Within r2SCAN, gallium antimonide (space group F-43m, no. 216) (shear plane (111), shear direction [11-2], constant isotropic confining pressure 4 GPa, all other stresses relaxed, stress and strain zeroed after pressurization) is found to have a length of the most stretched Ga–Sb bond at 31.5% shear strain of 2.651 Å.